With MACE-MPA-0+D3(BJ) (machine-learned potential), we obtain for GaSc3In2N6 (Pm, No. 6) a shear modulus (VRH average) of 109.5 GPa, a VRH-averaged elastic modulus E of 276.1 GPa, a Poisson's ratio ν_H in the Hill approximation of 0.261, a polycrystalline P-wave velocity of 7.336 km s⁻¹, an isotropic aggregate V_S of 4.173 km s⁻¹ and a Debye temperature (elastic) of 613.5 K.